First-principles data

Y2Rh2Zn in Immm, (010) surface, 5.8 Å film by DFT (LDA) => work function 3.38 eV
MnSi2, (001) film, about 15 Å thick by HSEsol (remark: doubtful) => work function 4.66 eV
BaNi2Si, (100)-oriented film, ~10 Å thick, outermost Ba replaced by La by hybrid DFT (HSE06) => work function 3.46 eV
trigonal CrFe3Sb4 in P-3m1, (10-10) face, 3.4 Å thin film by DFT-PBEsol => work function 4.65 eV
orthorhombic Mg2Zn3Ga4 in Fmmm, (110) face, 6.6 Å thin film by DFT-PBEsol (remark: doubtful: the cells may differ in a second way, such as a distortion that only some of them made, so their differences needn't come from the stated change) => work function 4.16 eV
tetragonal TaAu4 in I4/mmm, (110) face, 8.2 Å thin film by r2SCAN+D3(BJ) => work function 4.77 eV
monoclinic TaPt3Ni in C2/c, (001) face, 4.4 Å thin film by hybrid DFT (HSE06) => work function 5.15 eV
SrNi2Si2N in I4/mmm, (100) surface, 7.6 Å film by vdW-DF2 => work function 3.85 eV
tetragonal Ca2PdIn in P4/mmm, (110) face, 7.4 Å thin film by hybrid DFT (HSE06) => work function 3.17 eV
tetragonal WCr in P4/nmm, (001) face, 6.0 Å thin film by r2SCAN+rVV10 => work function 4.51 eV
orthorhombic Mo2CoB2 in Immm, (100) face, 9.4 Å thin film by hybrid DFT (HSE06) => work function 4.40 eV
TiZnBi, (001)-oriented film, approximately 14 Å in thickness, {001}-oriented with respect to the parent tetragonal axes by DFT (r2SCAN) => work function 4.16 eV
HfPd2In in P4/mmm, (110) surface, 7.1 Å film by hybrid DFT (HSE06) => work function 4.31 eV
Sc3NiZn2 in Cmmm, (010) surface, 13.7 Å film by hybrid DFT (HSE06) => work function 3.93 eV
tetragonal Nb5Ga3 in I4/mcm, (101) face, 11.3 Å thin film by DFT (r2SCAN) => work function 4.01 eV
hexagonal Ti2Al in P6_3/mmc, (10-10) face, 15.6 Å thin film by DFT-PBEsol => work function 3.95 eV